Simulation summary

Y3C2 (#164)
functional: optB86b-vdW
net spin moment: 0.00 Bohr magnetons per atom

CuGaAlF7 (#74)
functional: r2SCAN+D4
net spin moment: 0.00 Bohr magnetons per atom

YAgO2 (P63/mmc)
functional: DFT-r2SCAN
net spin moment: 0.00 Bohr magnetons per atom

Ru2NbGe (#225)
functional: DFT-PBEsol
net spin moment: 0.00 Bohr magnetons per atom

MgTe2 (#61)
functional: r2SCAN+rVV10
net spin moment: 0.00 Bohr magnetons per atom

Sc3B4O (#166)
functional: DFT-r2SCAN
net spin moment: 0.00 Bohr magnetons per atom

chalcopyrite MgSiP2 (#122)
functional: DFT-r2SCAN
net spin moment: 0.00 Bohr magnetons per atom

Sc3GaO (Pm-3m)
functional: DFT-r2SCAN
net spin moment: 0.00 Bohr magnetons per atom

Sr4Be2ZrSi3O14 (Cm)
functional: DFT-r2SCAN
net spin moment: 0.00 Bohr magnetons per atom

NH4AlGeO4 (#82)
functional: DFT-r2SCAN
net spin moment: 0.00 Bohr magnetons per atom

Er15Ga2Si14 (#51)
functional: r2SCAN+rVV10
remark: 4f moments left out
net spin moment: 0.00 Bohr magnetons per atom

Ge2SbAs3 (#156)
functional: r2SCAN+rVV10
net spin moment: 0.00 Bohr magnetons per atom

Al5CN4 (#160)
functional: DFT-r2SCAN
remark: the magnetic order is undecided
net spin moment: 0.04 Bohr magnetons per atom

Pb2Se11 (#4)
functional: r2SCAN+rVV10
net spin moment: 0.00 Bohr magnetons per atom

K2SnTeO6 (#146)
functional: DFT-HSE06
net spin moment: 0.00 Bohr magnetons per atom

RbB4N4 (P-3m1)
functional: r2SCAN+rVV10
net spin moment: 0.00 Bohr magnetons per atom

Mn2CrO6 (#136)
functional: r2SCAN+U
net spin moment: 0.00 Bohr magnetons per atom

β-InSe
functional: HSE06+D3
net spin moment: 0.00 Bohr magnetons per atom

MgPdCl4 (#2)
functional: DFT-r2SCAN
net spin moment: 0.00 Bohr magnetons per atom

La2BiO2 (I4/mmm)
functional: r2SCAN+rVV10
net spin moment: 0.00 Bohr magnetons per atom

Pt2GaAl2Ge (Pnma)
functional: DFT-r2SCAN
net spin moment: 0.00 Bohr magnetons per atom

CaMgSn2Te4 (#99)
functional: r2SCAN+rVV10
net spin moment: 0.00 Bohr magnetons per atom

DyPtIn (#189)
functional: DFT-r2SCAN
remark: 4f moments left out
net spin moment: 0.00 Bohr magnetons per atom

Li5BN4 (#123)
functional: DFT-r2SCAN
net spin moment: 0.00 Bohr magnetons per atom